## Sc3AlInN5 in Imm2
PW91 results
remark: doubtful: it includes the strain energy of another functional's geometry
ΔE_mix vs. Immm Sc3In2N5 and Immm Sc3Al2N5: 10.73 meV per atom